Computed values

half-Heusler GaLiSn
functional: r²SCAN
volumetric mass density: 5.12 g/cc
E_hull (compound itself excluded from the hull): -50 meV per atom
cohesive energy E_c: 2.87 eV per atom
DOS(E_F): 0.03 per eV per atom

thorium tin selenide ThSnSe (No. 129), spin-paired calculation
functional: r2SCAN+rVV10
volumetric mass density: 9.03 g/cc
cohesive energy E_c: 5.61 eV per atom
DOS(E_F): 0.223 per eV per atom

nickel aluminum tungsten oxide NiAlW2O8 (No. 1)
functional: r2SCAN+U
volumetric mass density: 7.79 g/cc
E_hull (compound itself excluded from the hull): 48 meV per atom

GeSi7 (No. 215)
functional: optB86b-vdW
volumetric mass density: 2.71 g/cc
E_hull (compound itself excluded from the hull): 5 meV per atom